Calculated properties

TiNbVSn [F-43m], neutral Nb-on-Ti antisite, 32-atom cell | BEEF-vdW (remark: doubtful: the moment doesn't fit the electron count, so bands are partly filled on this k-mesh) | calculated gap between filled and empty levels 0.000 eV
CsRbCd2SbAs [P1] | DFT (PBEsol) | volume 32.1 Å³/atom